DFT results

We ran r2SCAN on amorphous Co65B30Fe5 (remark: a learned potential made the glass) and found that its harmonic vibrational heat capacity per unit mass at 100 K is 0.217 J/(g K), its harmonic vibrational heat capacity per unit mass at 150 K is 0.322 J/(g K), its harmonic vibrational heat capacity per unit mass at 200 K is 0.390 J/(g K), its harmonic vibrational heat capacity per unit mass at 250 K is 0.436 J/(g K), its harmonic vibrational heat capacity per unit mass at 300 K is 0.467 J/(g K) and its harmonic vibrational heat capacity per unit mass at 400 K is 0.504 J/(g K).

When amorphous Te$_{0.65}$As$_{0.13}$Ge$_{0.12}$Ga$_{0.1}$ is calculated with r2SCAN with HSE06's shift (remark: a learned potential made the glass; this method failed a lab check: Tauc gap, between like materials), the theoretical Tauc optical gap is 0.592 eV.